DFT results

orthorhombic Rh₂CdPb₂Ge (space group Fmm2); DFT (PBE) (remark: doubtful: the cell and its end members may not have kept one structure); energy of mixing from Rh2CdPb3 and Rh2CdGe3 in the Fmm2 structure: 53.00 meV/atom